Computed values

[SOGGA] IrRuRh4Ni2Al8 (Imm2, orthorhombic): computed E_g = 0.00 eV
[hybrid DFT (HSE06)] PbTa2O2F8 (P-1, triclinic): computed E_g = 6.06 eV
[DFT (r2SCAN)] Rb2K2AuBr2Cl (P2/m, monoclinic): cell volume per atom = 37.9 A^3/atom
[hybrid DFT (HSE06)] Sc3GaAl2N6 (Cm), +0.8% uniaxial strain along [001]: computed E_g = 3.51 eV
[rVV10] C7H7ClN2O (P-1, triclinic) (remark: doubtful): hole effective mass m_h* harmonically averaged over directions = 4.733 mₑ
[HISS] FeMnCo2Pt8 (P-31m, trigonal): computed E_g = 0.00 eV
[r²SCAN+D3(BJ)] Cd2Pb2SSe2Te (Amm2, orthorhombic) (remark: doubtful: it includes the strain energy of another functional's geometry): formation energy per atom = -0.50 eV/atom
[SevenNet-l3i5 (machine-learned potential)] CuPt-ordered In0.5Ga0.5Sb (R3m, rhombohedral): formation energy per atom = -0.11 eV/atom
[DFT (PBEsol)] NaBi2NbSe6 (C2/m): average distance from the Na site to its 7 nearest neighbors = 3.266 Å
[DFT (r2SCAN)] Nb3Ru5Co4 (Pmmm, orthorhombic): lattice parameter a = 3.757 Å, length of lattice vector b = 3.778 Å, cell length c = 11.25 Å, crystallographic density D_x = 10.60 g/cm3, avg. NN distance r_NN = 2.636 Å
[MACE-MPA-0 (machine-learned potential)] ScCo2Sn (P4/mmm, tetragonal), P4/mmm chemical order, 33% hetero-pairs: total-energy difference E − E(ordered Fm-3m) = 191.0 meV per atom
[hybrid DFT (HSE06)] PtNi7 (P-6m2, hexagonal) (remark: doubtful: the cell isn't fully relaxed): DOS within ~0.2 eV of E_F = 0.269 states/eV per atom, spin polarisation in the vicinity of the Fermi level = -20.90 %, highest spin moment of any atom = 1.007 μB